DFT results

formula  space group  theory  result
KNiIrBr6  P312, #149  r2SCAN+U+rVV10  electron band mass 7.10 m₀
Rb2KAg3Bi2  R-3m, #166  r2SCAN+rVV10  mean Rb Bader volume 28.3 Å^3; mean K Bader volume 26.3 Å^3; mean Ag Bader volume 28.7 Å^3; mean Bi Bader volume 48.4 Å^3